DFT results

At the PBEsol on r²SCAN geometries level, Rh_B in HfB2 (P6/mmm, hexagonal) (element-rich limits at μi = μi(pure element) or where a vacancy formation energy reaches zero, other compounds neglected) (remark: not checked against measurements; may not be converged with the cell's size) shows a Rh impurity formation energy in the Hf-rich limit, referenced to bulk Rh of 2.94 eV and a Rh impurity formation energy in the B-rich limit, referenced to bulk Rh of 4.56 eV. According to PBEsol on r²SCAN geometries, Pd_i in MoC (P-6m2, hexagonal) (remark: not checked against measurements; it pushes an atom of C off its site) has a Pd defect formation energy (reference: elemental bulk Pd) of 9.31 eV. At the RPBE on rescaled r²SCAN geometries level, B bound to the C vacancy in Ta2C (P-3m1, trigonal) (B neighboring 6 Ta, incl. C vacancy formation, μ_B from B2H6 with H2 as product, μ_C from pure C) (remark: not checked against measurements) shows an E_sol (no ZPE) of 0.74 eV and a solution energy including r2SCAN zero-point energy of 0.45 eV. At the optB86b-vdW on r²SCAN geometries level, Re_Nb in Al3Nb (I4/mmm, tetragonal) (element-rich limits at μi = μi(pure element) or where a vacancy formation energy reaches zero, other compounds neglected) (remark: not checked against measurements) shows a Re impurity formation energy in the Nb-rich limit, referenced to bulk Re of 1.23 eV and a Re impurity formation energy in the Al-rich limit, referenced to bulk Re of -0.45 eV. According to optB86b-vdW on r²SCAN geometries, In_Nb in NbC (Fm-3m, cubic) (element-rich limits at μi = μi(pure element) or where a vacancy formation energy reaches zero, other compounds neglected) (remark: not checked against measurements) has an In impurity formation energy in the Nb-rich limit, referenced to bulk In of 3.95 eV and an In impurity formation energy in the C-rich limit, referenced to bulk In of 3.83 eV. At the optB86b-vdW on r²SCAN geometries level, Nb on Rh's site in RhSi (Pnma) (rich limits set by the pure elements or spontaneous vacancies, ignoring other compounds) (remark: not checked against measurements; may not be converged with the cell's size) shows a Nb impurity formation energy in the Rh-rich limit, referenced to bulk Nb of 1.83 eV and a Nb impurity formation energy in the Si-rich limit, referenced to bulk Nb of 0.26 eV. At the RPBE on r²SCAN geometries level, Fe_Al in AlV2C (P63/mmc, hexagonal) (remark: not checked against measurements) shows a solution energy of Fe relative to bulk Fe and bulk Al of 0.99 eV. At the RPBE on r²SCAN geometries level, an P atom inserted into amorphous TaC (initial guess: largest voids, structure relaxed, mean across sites) (remark: not checked against measurements; a learned potential made the glass; the glass settled further at some sites) shows a solution energy with respect to elemental bulk P of 0.13 eV. According to optB86b-vdW on r²SCAN geometries, Pd_Ta in TaC (Fm-3m, cubic) (element-rich limits at μi = μi(pure element) or where a vacancy formation energy reaches zero, other compounds neglected) (remark: not checked against measurements) has a Pd impurity formation energy in the Ta-rich limit, referenced to bulk Pd of 3.90 eV and a Pd impurity formation energy in the C-rich limit, referenced to bulk Pd of 3.30 eV. According to PBEsol on rescaled r²SCAN geometries, N_i in Al3Ni2 (P-3m1, trigonal) (N at its most stable position, relative to N2 gas) (remark: not checked against measurements; the lowest interstitial has a host atom off its site, which may take a high barrier to reach; in the undisturbed crystal it would dissolve less, bind to vacancies more strongly and perhaps move faster) has an E_sol (no ZPE) of 0.57 eV and a solution energy including r2SCAN zero-point energy of 0.58 eV. At the DFT (r2SCAN) level, In_i in NbSi2 (P6222, hexagonal) (remark: not checked against measurements; it pushes an atom of Si off its site) shows an In defect formation energy (reference: elemental bulk In) of 4.68 eV. According to PBEsol on rescaled r²SCAN geometries, I trapped at a vacancy of Si in RuSi (Pm-3m) (I next to 8 Ru and 6 Si, including the vacancy's formation, I taken from I2 gas, removed Si referred to the pure element) (remark: not checked against measurements) has an E_sol (no ZPE) of 5.65 eV and a solution energy including r2SCAN zero-point energy of 5.68 eV.